Simulation summary

1. CdCuAgSiS4 (space group I-4): r²SCAN with spin–orbit coupling r2SCAN gap with the coupling 1.24 eV